DFT results

| compound | symmetry | case | functional | remark | result |
|---|---|---|---|---|---|
| Fe6CoPt2Ni(1 1 0) | P4mm | film thickness 7.7 Å | r2SCAN+rVV10 | - | work function Φ 4.88 eV |
| LaRhSn2(1 0 0) | Cmcm | film thickness 4.5 Å | r²SCAN | - | density of electronic states g(E) within roughly 0.2 eV on either side of the Fermi level 0.580 states/eV per atom |
| Ag3Al5 | Cm | - | HSE | doubtful: it includes the strain energy of another functional's geometry | formation energy from the elements -0.04 eV/atom |
| PdSnSe4 | P2/m | two-dimensional structure, 1L | LDA | doubtful: it includes the strain energy of another functional's geometry | formation energy from the elements -0.24 eV/atom |
| Nb8Zr | C2/m | - | r²SCAN | - | density of electronic states g(E) within roughly 0.4 eV on either side of the Fermi level 1.359 states/eV per atom |
| Na2HOBr(0 1 0) | P2_1/m | film thickness 3.7 Å | r2SCAN+D4 | doubtful: this method may have relaxed the cell to another structure than the given one | IP 6.07 eV |
| Fe4Zn3(0 0 1) | I4/mmm | film thickness 10.0 Å | HSE | - | theoretical energy gap 0.00 eV |
| Cs2MoBr6 | Fm-3m | Al atom occupying a Mo lattice site, 1 of 4 replaced | HSE | - | net μ_spin per cell 5 Bohr magnetons; maximum spin magnetic moment on a single atom 1.536 Bohr magnetons |